Calculated properties

According to DFT (r2SCAN), tetragonal CaRhIn₅ in P4/mmm has an unscreened Drude plasma frequency ħω_p of 5.07 eV, a minimum unscreened ħω_p over polarizations of 4.76 eV, an energy of the lowest plasmon mode of 11.99 eV, a localised surface plasmon Q factor (−ε_1/ε_2) for 633 nm light of 0.48, a solar absorptance of an opaque sample of 33 % and a luminous transmittance T_lum for a 10 nm thin film of 19 %.